Calculated properties

At the rev-vdW-DF2 level, the band of the Si-O stretch of OH bonded to Si (mixed with the motion of the slab's own bonds; symmetric Si-O stretch of OH bonded to Si; the lower in wavenumber of 2 such; one mode per cell) at the reacting site after the step O-H* + SiMe3Cl → O-SiMe3* + HCl on amorphous SiO2 with 4.1 OH per nm² (1.5 nm² cell) (remark: not checked against measurements; one small patch, and a learned potential made the glass; the product may have lower forms) shows an integrated IR absorption intensity per cell, polarised along the surface normal of 7.1 km/mol. At the HISS level, O-vacancy defect near the interface of an amorphous Al$_{2}$O$_{3}$ film on amorphous In$_{3}$GaZn$_{2}$O$_{8}$ (1.7 Å into the amorphous In3GaZn2O8 from interface 2, total charge +2, reaction: H in the O vacancy + H on a nearby anion → the vacancy + H2) (remark: one path at one site in one model; may include a change elsewhere in the stack; the products have a lower arrangement; not checked against measurements) shows an energy of the transition state relative to the final state of 0.11 eV and a reaction energy, ΔE of 1.47 eV. At the ωB97M-V//r2SCAN+rVV10 level, the reaction Hf* + 4 F* + SiI4(g) → HfF3I(g) + SiFI3(g) at the added Hf atom (originally bonded to 6 F) on HfF$_{4}$(100) with one added HfF$_{4}$ unit (1.52 nm² cell) (remark: r2SCAN+rVV10 missed its lab check on which materials etch) shows an overall reaction energy per atom removed of 1.91 eV. According to r2SCAN+rVV10, a freestanding (210)-oriented film of rocksalt MgO (Fm-3m, 19 cation layers thick) (bare) (remark: the same calculation in HSE06 missed its lab check; the k-mesh can miss a band edge) has a bulk-referenced ionization potential (average of the two surfaces) of 5.64 eV. According to ωB97M-V without VV10//ωB97X-D3(BJ), gaseous InMe2(hfac) (name: (hexafluoroacetylacetonato)dimethylindium) (remark: not checked against measurements) has a static electronic polarizability (α$_{xx}$ + α$_{yy}$ + α$_{zz}$)/3 of 19.9 Å³. According to RPBE + a Boltzmann size-effect model, C40 TaSi2 [P6222] (averaged over orientations, single crystal with fully diffuse surfaces) (remark: not checked against measurements; its bulk resistivity comes from a calculation that missed its lab check) has an electrical resistivity as a 5 nm thin film at 295 K of 57.9 μΩ cm, an electrical resistivity as a 10 nm thin film at 295 K of 47.1 μΩ cm, an electrical resistivity as a 20 nm thin film at 295 K of 41.4 μΩ cm and an electrical resistivity as a 50 nm thin film at 295 K of 38.1 μΩ cm. According to PBE0-D3(BJ)//ωB97X-D3(BJ), the gas-phase dissociation GeCl2(OiPr) → GeCl2 + OiPr (remark: not checked against measurements) has a bond dissociation energy D_0 of 1.73 eV. According to DFT (PBEsol), a single Cu adatom at an A-type step on Cu(111) with 50% W in the edge row, at every other site (remark: the added element's arrangement is assumed) has a ΔE(terrace → step foot) of -1.065 eV. At the ωB97X-D3(BJ) (ωB97X-V for some structures) level, the reactant complex of the gas-phase oxidative addition Ru(cymene) + NH3 → RuH(cymene)(NH2) (triplet; cymene: p-cymene) shows an entropy difference ΔS vs. free reactants (298 K, 1 bar) of -136.9 J/(mol K). At the r2SCAN molecular dynamics level, the recoil ejection of GeH from the surface of (100) face of Si$_{0.5}$Ge$_{0.5}$ with a dimer reconstruction of 2×1 periodicity and one chemisorbed hydrogen per dimer atom (kick 25° from the outward normal at a random open azimuth to the group GeH as a whole, which has 2 Ge-Ge and 1 Ge-Si bonds to the surface and whose Ge lies 1.45 Å below the highest atom, 1.22 nm² cell at 0 K, one trajectory after a recoil of 8.49 eV) shows a change in potential energy ΔU at t = 156.62 fs of 6.50 eV and a change in potential energy ΔU at t = 196.4 fs of 6.53 eV. At the rev-vdW-DF2 level, the loss of one H atom from adsorbed N$_{2}$H$_{4}$ to the Rh(211) surface, leaving NH$_{2}$NH* and H* (remark: not checked against measurements) shows a ΔE of reaction with adsorbates at infinite separation of -0.37 eV. At the HSE06 hybrid DFT level, an O vacancy near the interface of nitrided SiO2 on the polar faces of 4H-SiC (3.9 Å into the amorphous SiO2 from interface 1, the Si face, (0001), of 4H-SiC against nitrided SiO2, at a site bonded to 2 Si) (remark: one site in one model) shows a net magnetic moment (spin only) in charge state +1 of 1 Bohr magnetons, a shortest distance between Si atoms on opposite sides of the vacancy, charge state +1 of 3.69 angstrom and a maximum Hirshfeld spin moment on a single atom (Si), charge state +1 of 0.67 Bohr magnetons.